Calculated properties

Within r2SCAN molecular dynamics, the recoil ejection of HfCl from the surface of hydroxylated monoclinic HfO2(001), with 7.6 bridging OH per nm², then modified (OH replaced by Cl: 0.9 per nm²) (outward-normal kick to the whole HfCl group incl. shared ligands, 5 Hf-O and 1 Cl-Hf bonds to the surface, Hf 1.80 Å below the highest atom, 1.06 nm² cell, 0 K, one trajectory, 18.21 eV recoil, departing fragment = kicked atoms plus ligands that stayed on them, minus any that broke away) (remark: may be off, as the trajectory didn't conserve energy well) is found to have a rise of the departing fragment (at 140.8 fs) of 3.51 Å, a rise of the departing fragment (at 172.3 fs) of 4.00 Å, a rise of the departing fragment (at 205.3 fs) of 4.51 Å, a rise of the departing fragment (at 242.83 fs) of 5.01 Å, a rise of the departing fragment (at 283.3 fs) of 5.52 Å and a rise of the departing fragment (at 322.3 fs) of 6.00 Å.
The recoil ejection of W from the surface of tungsten (110) (clean starting surface, added fluorine coverage 7.1 nm⁻²) (kick along the outward normal to the W atom, which has 10 W-W and 2 W-F bonds to the surface and lies 1.55 Å below the highest atom, 0.85 nm² cell at 0 K, one trajectory after a recoil of 11.98 eV, the departing fragment being the kicked atoms with any ligands that hung on them, less any that have broken away) was studied in r2SCAN molecular dynamics, where its rise of the departing fragment (at 15.68 fs) equals 0.54 Å, its rise of the departing fragment (at 33.09 fs) equals 1.06 Å, its rise of the departing fragment (at 51.88 fs) equals 1.54 Å, its rise of the departing fragment (at 74.77 fs) equals 2.07 Å, its rise of the departing fragment (at 97.65 fs) equals 2.52 Å and its rise of the departing fragment (at 127.07 fs) equals 3.00 Å.